DFT results

r2SCAN on HSE06 geometries gives vanadium replacing zirconium in m-ZrO2 (charge -2, spin 3/2, about C1 symmetry) a net spin magnetization summed over all O sites of 0.26 electrons, a net spin magnetization summed over all V sites of 2.61 electrons and a net spin magnetization summed over all Zr sites of 0.13 electrons.

PBEsol on HSE06 geometries predicts that the tin-zirconium pair (Sn_Si–Zr_Si) in α-quartz SiO2 [P3221] (charge +1, spin 1/2, about C1 symmetry) has a net spin magnetization summed over all O sites of 1.02 electrons, a net spin magnetization summed over all Si sites of 0.00 electrons, a net spin magnetization summed over all Sn sites of -0.01 electrons and a net spin magnetization summed over all Zr sites of -0.01 electrons.

DFT-HSE06 predicts that tin replacing yttrium (Sn_Y) in cubic Y2O3 (charge -2, spin 1/2, on the Y site with 6 O at a mean 2.28 Å, about C3 symmetry) (remark: this charge is never the stable one) has a net spin magnetization summed over all O sites of 0.37 electrons, a net spin magnetization summed over all Sn sites of 0.43 electrons and a net spin magnetization summed over all Y sites of 0.20 electrons.

r2SCAN on HSE06 geometries gives an oxygen divacancy (V_O–V_O) in zircon-type ZrSiO4 (charge -1, spin 1/2, about C2 symmetry) (remark: this charge is never the stable one) a net spin magnetization summed over all O sites of 0.21 electrons, a net spin magnetization summed over all Si sites of 0.04 electrons and a net spin magnetization summed over all Zr sites of 0.75 electrons.

r2SCAN on HSE06 geometries predicts that Re on Ti's site in rutile TiO2 [P42/mnm] (charge 0, spin 3/2, about D2h symmetry) has a net spin magnetization summed over all O sites of 0.57 electrons, a net spin magnetization summed over all Re sites of 2.00 electrons and a net spin magnetization summed over all Ti sites of 0.42 electrons.